First-principles data

formula & symmetry & system & method & remark & result & measured \\
\hline
tetragonal Ca5As3F & I4/mcm & - & r2SCAN + spin-orbit coupling & - & undoped carriers of each sign (600 K) 2.7e+14 per cm³; undoped carriers of each sign (900 K) 3.8e+16 per cm³ & - \\
orthorhombic K2Pd3Se4 & Fddd & - & r2SCAN and r2SCAN+rVV10 & - & static dielectric constant 11.4 & - \\
zircon-type DyVO4 & - & 300 K & DFT (r2SCAN) & - & cubic forces at classical thermal displacements percent of harmonic 14; four phonon percent of heat carrying phonons scattering 7; tunnelling percent of conductivity 4 & - \\
Cu4O(PO4)2 & Pnma & at 300 K & DFT (r2SCAN) & - & lattice thermal conductivity (a) 1.8 W/(m K); lattice thermal conductivity (b) 1.2 W/(m K); lattice thermal conductivity (c) 0.92 W/(m K) & - \\
orthorhombic Y3AlSe6 & Cmc21 & - & r2SCAN+rVV10 and r2SCAN & signs depend on the cell's orientation & piezoelectric strain coefficient (d15) 2.2 pC/N; piezoelectric strain coefficient (d24) 0.1 pC/N; piezoelectric strain coefficient (d31) -0.5 pC/N; piezoelectric strain coefficient (d32) -1.5 pC/N; piezoelectric strain coefficient (d33) 1.0 pC/N & - \\
cubic Sr3LaP3 & P213 & - & r2SCAN+rVV10 and r2SCAN & - & mean longitudinal polar phonon 32 meV & - \\
GaAl2N3 & Cc & - & DFT (r2SCAN) & - & volume 10.7 Å³ per atom & - \\
orthorhombic YOF & Pnma & - & DFT (r2SCAN) & - & rms displacement at 298 K (Y, a) 0.064 Å; rms displacement at 298 K (Y, b) 0.063 Å; rms displacement at 298 K (Y, c) 0.064 Å; rms displacement at 298 K (O, a) 0.081 Å; rms displacement at 298 K (O, b) 0.071 Å; rms displacement at 298 K (O, c) 0.067 Å & - \\
RbCrCl3 & C2/c & - & r2SCAN+U+rVV10 and HSE06 & - & strongest infrared line 312 cm-1; strongest infrared line's intensity 110 km/mol; total infrared intensity 532 km/mol; highest polar longitudinal frequency 341 cm-1 & - \\
orthorhombic YAlO3 & - & electron carriers & HSE06 + spin-orbit coupling & - & highest power factor over relaxation time (300 K) 9.1 ×10¹⁰ W/(m K² s); highest power factor over relaxation time (600 K) 22 ×10¹⁰ W/(m K² s); highest power factor over relaxation time (900 K) 36 ×10¹⁰ W/(m K² s) & - \\
monoclinic C7H2Ag2O6 & C2/c & electron carriers & HSE06 + spin-orbit coupling & The electrons are so heavy that they may hop rather than move in bands, which the calculation assumes & Seebeck coefficient at 900 K (doping 1e+18 per cm³) -827 μV/K; Seebeck coefficient at 900 K (doping 1e+19 per cm³) -629 μV/K; Seebeck coefficient at 900 K (doping 1e+20 per cm³) -430 μV/K; Seebeck coefficient at 900 K (doping 1e+21 per cm³) -228 μV/K & - \\
orthorhombic Mg7SiN6 & Ibam & p-type conduction & HSE06 + spin-orbit coupling & - & Seebeck coefficient at 900 K (doping 1e+18 per cm³) 743 μV/K; Seebeck coefficient at 900 K (doping 1e+19 per cm³) 545 μV/K; Seebeck coefficient at 900 K (doping 1e+20 per cm³) 351 μV/K; Seebeck coefficient at 900 K (doping 1e+21 per cm³) 180 μV/K & - \\
tetragonal GaTaO4 & I41md & - & DFT (r2SCAN) & - & electron Frohlich coupling 2.52; electron polaron binding 203 meV; electron polaron mass 1.6 m_e; hole Frohlich coupling 3.44; hole polaron binding 281 meV; hole polaron mass 4.1 m_e & - \\
cubic PtGeTe & P213 & - & DFT (r2SCAN) & - & strongest infrared line 211 cm-1; strongest infrared line's intensity 408 km/mol; total infrared intensity 813 km/mol; highest polar longitudinal frequency 226 cm-1 & - \\
hexagonal VMo3Se8 & P-6m2 & 600 K & r2SCAN+rVV10 & - & frequency below which heat is carried (50%) 67 cm-1; frequency below which heat is carried (90%) 126 cm-1 & - \\
MgFeAlO4 & P4122 & - & r2SCAN+U & - & mean on site force constant (Mg) 207 N/m; mean on site force constant (Fe) 275 N/m; mean on site force constant (Al) 306 N/m; mean on site force constant (O) 238 N/m & - \\
Ca2HfZrN4 & P2/m & - & DFT (r2SCAN) & - & rms displacement at 298 K (Zr, a) 0.059 Å; rms displacement at 298 K (Zr, b) 0.058 Å; rms displacement at 298 K (Zr, c) 0.059 Å; rms displacement at 298 K (N, a) 0.065 Å; rms displacement at 298 K (N, b) 0.065 Å; rms displacement at 298 K (N, c) 0.064 Å & - \\
tetragonal Y2Cu2O2SeS & P4mm & p-type conduction & HSE06 + spin-orbit coupling & - & Seebeck coefficient at 900 K (doping 1e+18 per cm³) 738 μV/K; Seebeck coefficient at 900 K (doping 1e+19 per cm³) 540 μV/K; Seebeck coefficient at 900 K (doping 1e+20 per cm³) 344 μV/K; Seebeck coefficient at 900 K (doping 1e+21 per cm³) 160 μV/K & - \\
orthorhombic DySI & Pmmn & 300 K & r2SCAN+rVV10 & - & median speed (heat carriers along the worst direction) 0.81 km/s; median lifetime (heat carriers along the worst direction) 13 ps & - \\
TaFeRuGa & F-43m & at 300 K & DFT (r2SCAN) & - & lattice thermal conductivity 21 W/(m K); isotopically pure lattice thermal conductivity 23 W/(m K); lattice thermal conductivity in 100 nm grains 13 W/(m K); lattice thermal diffusivity 7.5 mm²/s; isochoric heat capacity 2.80 MJ/(m³ K); heat capacity weighted anharmonic linewidth percent of frequency 0.31 & - \\
orthorhombic ordered Mg0.5Cd0.5Se & Pmc21 & - & r2SCAN+rVV10 & - & volume 27.2 Å³ per atom & - \\
NaMg(SO4)F·2H2O & P21/m & holes & HSE06 + spin-orbit coupling & The holes are so heavy that they may hop rather than move in bands, which the calculation assumes & Seebeck coefficient at 600 K (doping 1e+18 per cm³) 802 μV/K; Seebeck coefficient at 600 K (doping 1e+19 per cm³) 604 μV/K; Seebeck coefficient at 600 K (doping 1e+20 per cm³) 405 μV/K; Seebeck coefficient at 600 K (doping 1e+21 per cm³) 206 μV/K & - \\
tetragonal Ba(PF6)2 & P-4m2 & - & DFT (r2SCAN) & signs depend on the cell's orientation & second-harmonic coefficient (d31) -0.38 pm/V & - \\
hexagonal CaZn5 & P6/mmm & - & DFT (r2SCAN) & - & vibrational free energy (50 K) 25 meV/atom; vibrational free energy (100 K) 20 meV/atom; vibrational free energy (200 K) -2 meV/atom; vibrational free energy (298 K) -36 meV/atom; vibrational free energy (600 K) -182 meV/atom; vibrational free energy (1000 K) -437 meV/atom & - \\
fluorite CdF2 & Fm-3m & - & DFT (r2SCAN) & - & highest polar longitudinal frequency 388 cm-1 & zone-centre LO phonon = 380 cm⁻¹ (fluorite, 298 K) \\
EuHfS3 & Pnma & at 600 K & DFT (r2SCAN) & - & lattice thermal conductivity 1.2 W/(m K); isotopically pure lattice thermal conductivity 1.2 W/(m K); lattice thermal conductivity in 100 nm grains 1.1 W/(m K); lattice thermal diffusivity 0.68 mm²/s; isochoric heat capacity 1.80 MJ/(m³ K); heat capacity weighted anharmonic linewidth percent of frequency 5.4 & - \\
β-InSe & - & - & r2SCAN+rVV10 and r2SCAN & - & electron Frohlich coupling 0.278; electron polaron binding 7.2 meV; electron polaron mass 0.12 m_e; hole Frohlich coupling 0.589; hole polaron binding 15 meV; mean longitudinal polar phonon 26 meV & - \\
tetragonal YBi(PO4)2 & I-4m2 & 600 K & DFT (r2SCAN) & - & lattice thermal conductivity within one 100 nm grain (a) 2.5 W/(m K); lattice thermal conductivity within one 100 nm grain (b) 2.5 W/(m K); lattice thermal conductivity within one 100 nm grain (c) 3.9 W/(m K) & - \\
orthorhombic AgB3O5 & Pna21 & - & DFT (r2SCAN) & - & elastic constant (C44) 55.6 GPa; elastic constant (C55) 64.7 GPa; elastic constant (C66) 80.3 GPa & - \\
monoclinic Ca2MnInO5 & P21 & 300 K & r2SCAN+U & - & median free path (heat carriers) 5.7 nm; median speed (heat carriers) 2.7 km/s; median lifetime (heat carriers) 2.1 ps & - \\
orthorhombic SrMg2Pt & Cmcm & - & DFT (r2SCAN) & - & phonon-limited resistivity at 300 K 19.0 μΩ cm & - \\
orthorhombic Ca2ZnSb2 & Cmc21 & - & r2SCAN and r2SCAN+rVV10 & signs depend on the cell's orientation & Pockels coefficient (r33) 4.83 pm/V; Pockels coefficient (r13) 2.03 pm/V; Pockels coefficient (r51) 1.00 pm/V; Pockels coefficient (r23) 0.55 pm/V; Pockels coefficient (r42) -0.36 pm/V & - \\